DFT results

Pt3Ag2Cu7 in P-4m2
functional: PET-OMat-S (machine-learned potential)
lowest ω_opt(Γ) (< 0 if imaginary): 57.60 cm-1

Al2 La1 Lu1 O6 in R3, (0001)-plane biaxial strain: +1%, cell clamped out of plane
functional: DFT (PBE)
remark: doubtful
directionally averaged hole effective mass (harmonic mean): 0.992 m₀

Fe3 Mn1 in Cmmm
functional: MEAM (force field)
bulk elastic modulus: 164 GPa

Co4GeSi3 in R3, +0.5% biaxial strain in the (0001) plane
functional: DFT (r2SCAN)
elastic strain energy: 0.688 meV atom⁻¹
mean in-plane stress (negative in compression): 2.080 GPa

ordered BaZr0.5Ti0.5Te3 in P-3m1
functional: DFT (PBE)
theoretical electronic band gap: 0.00 eV

NaCrO2 in C2/m, -1.5% uniaxial strain along [001]
functional: DFT (r2SCAN)
theoretical electronic band gap: 2.64 eV

Bi1 Cd2 in P63/mmc, under an applied pressure of 6 GPa
functional: SevenNet-0 (machine-learned potential)
volume: 24.3 Å^3/atom

Ag5 Ca1 in P6/mmm
functional: AM05
lowest ω_opt(Γ) (< 0 if imaginary): 37.72 cm-1